{"compound": "Ge dangling bond with mixed back-bonding (two Si, one Ge) near SiO2-covered relaxed Si0.5Ge0.5(001)", "system": "0.5 Å into the Si0.5Ge0.5 from interface 2, total charge 0, reaction: Ge• + HCl → Ge-Cl + H", "method": "RPBE", "remark": "one path at one site in one model; a route with other bond changes is lower; the released atom ends up bonded, not free; not checked against measurements", "saddle-point energy relative to the neutral dangling bond and HCl at infinite separation [eV]": 1.75}